Calculated properties

When an osmium atom occupying a gallium lattice site (OsGa) in gallium arsenide (GaAs) (charge +1, atom: As with 1 Os at 2.37 Å and 3 Ga at 2.50 Å, 2.4 Å from the defect) is calculated with PBEsol ΔSCF on r2SCAN geometries (remark: such values missed their lab check; one k-point can split like atoms by about 0.3 eV), the As 3d BE shift vs. pristine crystal is 0.30 eV.